We ran transition-state theory on r²SCAN+rVV10 on the reaction H(g) + NH2* → NH* + H2(g) (abstraction by a radical) at a surface C atom on diamond(001)-2x1, H-covered except at the site (H on an adjacent C, 1.01 nm² surface cell) (remark: this method missed its lab check on barriers) and found that its log10(rate/s⁻¹) per free site from the gas at 1 Torr, 700 °C is 5.2, its log10(rate/s⁻¹) per free site from the gas at 1 Torr, 900 °C is 5.2 and its log10(rate/s⁻¹) per free site from the gas at 1 Torr, 1100 °C is 5.2.